crystal & space group & system & theory & result & experiment \\
\hline
Nb3Ru & Cmcm & (110) surface, 10.4 Å film & r2SCAN & density of states within about 0.2 eV of the Fermi level 0.818 states/eV per atom & - \\
Ti3Co5Al2 & P4/mmm, no. 123 & (1 1 0) surface, thickness t = 6.2 Å & PBEsol & density of states within about 0.2 eV of the Fermi level 0.622 states/eV per atom; largest spin moment on one atom 0.000 μB & - \\
Sr2Au2Bi & Cmmm & (110) surface, 9.0 Å film & HSE06 & density of states within about 0.2 eV of the Fermi level 0.280 states/eV per atom & - \\
D03 Fe3Ge & - & (1 1 0) surface, thickness t = 8.0 Å & PBEsol & density of states within about 0.2 eV of the Fermi level 0.921 states/eV per atom; spin polarisation near the Fermi level -36.39 %; largest spin moment on one atom 2.634 μB & - \\
SrScP & P4/nmm, no. 129 & (1 0 0) surface, thickness t = 4.2 Å & r2SCAN & density of states within about 0.2 eV of the Fermi level 1.054 states/eV per atom & - \\
HfPt3Pd4 & Immm, no. 71 & (1 0 0) surface, thickness t = 9.8 Å & r²SCAN+SOC & density of states within about 0.2 eV of the Fermi level 0.876 states/eV per atom & - \\
BaPtAl2 & R3m & - & PBEsol & density of states within about 0.2 eV of the Fermi level 0.724 states/eV per atom; mean Fermi velocity 3.588 10⁵ m/s; shear modulus (Hill average) 28.44 GPa; Young's modulus (Hill average) 74.06 GPa; elastic constant C11 145.2 GPa; elastic constant C12 52.43 GPa & - \\
Sc2PdCuAl4 & Amm2, no. 38 & (1 1 0) surface, thickness t = 8.8 Å & optB86b-vdW & density of states within about 0.2 eV of the Fermi level 0.627 states/eV per atom & - \\
Ba5Sr4Mg & P4/mmm, no. 123 & - & OFR2 & density of states within about 0.2 eV of the Fermi level 1.454 states/eV per atom & - \\
uranium diarsenide & P4/nmm, no. 129 & - & PBEsol & density of states within about 0.2 eV of the Fermi level 1.735 states/eV per atom; spin polarisation near the Fermi level 74.63 %; largest spin moment on one atom 1.217 μB & ordered moment = 1.6 μB (tetragonal, for U, neutron diffraction) \\
Pd4AuIn & C2/m & (100) surface, 12.6 Å film & PBEsol & density of states within about 0.2 eV of the Fermi level 0.605 states/eV per atom & - \\
TiRh2 & - & thin (010)-oriented layer, about 12 Å thick, with hafnium in place of the outermost titanium & r2SCAN & density of states within about 0.2 eV of the Fermi level 0.729 states/eV per atom & - \\